Calculated properties

amorphous HfO2 with 6.7 OH per nm², O atom (in C2F3O2; bonded to C, and to Hf of the surface; one of 2 alike) of reacted CF3COOH (split into C2F3O2 (on Hf) and H (on O)), coverage 0.84 per nm²
functional: HSE06 ΔSCF on r2SCAN+rVV10 geometries
remark: its lab check passed, but had no case like this; one small patch, and a learned potential made the glass; other products may be lower
O 1s XPS peak position on a binding-energy scale zeroed at the adsorbate-free surface's vacuum level and calibrated with one measured line: 536.85 eV
binding energy offset of the oxygen 1s photoemission peak from the substrate's own peak: 2.51 eV

hydroxylated α-cristobalite SiO2(101) (single silanols, 4.9 OH/nm²), O atom (in C13H17HfO4; bonded to C and O; one of 2 alike) of the adsorbed product of the step O-Hf(MeCp)2(OMe)* + O3 → O-Hf(MeCp)(OMe)(MeCpO3)* (earlier: Hf(MeCp)2Me(OMe) binds at O-H and loses Me as CH4), coverage 0.61 per nm²
functional: PBEsol ΔSCF on r2SCAN+rVV10 geometries
remark: its lab check passed, but had no case like this; the product may have lower forms; less sure, as electrons probably drifted into a level that the hole pulls down
O 1s XPS peak position on a binding-energy scale zeroed at the adsorbate-free surface's vacuum level and calibrated with one measured line: 539.01 eV
binding energy offset of the oxygen 1s photoemission peak from the substrate's own peak: 1.07 eV

(0001)-oriented α-Al2O3 with its surface hydroxylated to 15.3 bridging OH per nm², surface O atom (bonded to 2 Al, and to Al of the adsorbate; accepting an H bond from O; level with the adsorbate-free surface's top heavy atom; one of 2 alike) beside the adsorbed product of the step O-H* + O-AlMe2* → (O)2AlMe* + CH4 (earlier: AlMe3 monomer binds at O-H and loses Me as CH4), coverage 0.73 per nm²
functional: r2SCAN ΔSCF on r2SCAN+rVV10 geometries
remark: its lab check passed, but had no case like this; the product may have lower forms
O 1s XPS peak position on a binding-energy scale zeroed at the adsorbate-free surface's vacuum level and calibrated with one measured line: 533.92 eV
binding energy offset of the oxygen 1s photoemission peak from the substrate's own peak: -0.32 eV
initial-state contribution to the O 1s core-level shift relative to the substrate peak: -0.65 eV
O 1s core-level shift from the substrate line (final-state part only): 0.33 eV

amorphous InGaZnO4 with a surface OH density of 6.9 nm⁻², surface O atom (bonded to Ga, and to Mo of the adsorbate; 0.3 Å above the adsorbate-free surface's top heavy atom) beside the adsorbed product of the step O-MoO2Cl* + H2O → O-MoO2(OH)* + HCl (earlier: MoO2Cl2 binds at O-H and loses Cl as HCl), coverage 0.86 per nm²
functional: HSE06 ΔSCF on r2SCAN+rVV10 geometries
remark: its lab check passed, but had no case like this; one small patch, and a learned potential made the glass; the surface is metastable, as it has a lower form; the product may have lower forms
O 1s XPS peak position on a binding-energy scale zeroed at the adsorbate-free surface's vacuum level and calibrated with one measured line: 536.59 eV
binding energy offset of the oxygen 1s photoemission peak from the substrate's own peak: 2.05 eV